DFT results

C10H6Se2 (P-1), (001) biaxial strain, ε = -1% by rVV10 -> strain energy per atom 0.147 meV atom⁻¹, avg. in-plane stress (+ = tension) -0.315 GPa
CoPtNi2Si4 (Pm), -2% uniaxial deformation along [100] by DFT (r2SCAN) (remark: doubtful) -> strain energy per atom 3.961 meV atom⁻¹
TaNbN2 (Imm2), (001) biaxial strain, ε = +1.6% by PET-MAD-S 1.6 (machine-learned potential) -> strain energy per atom 10.68 meV atom⁻¹, avg. in-plane stress (+ = tension) 9.682 GPa
Au2Pb (Fd-3m), -1.5% (001) biaxial strain, out-of-plane dimension fixed by DFT (LDA) -> strain energy per atom 7.990 meV atom⁻¹, avg. in-plane stress (+ = tension) -4.317 GPa